Computed values

- (0001) face of beta-Si3N4 bearing 6.0 NH2 and 6.0 NH species per square nanometre, Br atom (bonded to Ti; accepting 2 H bonds from N; one of 4 alike) of intact adsorbed TiBr4, at a coverage of 0.67/nm²: r2SCAN ΔSCF on r2SCAN+rVV10 geometries (remark: not checked against measurements) Br 3d5/2 CLS in the initial-state approximation, relative to Br bonded to Ti in isolated TiBr4 molecules -2.05 eV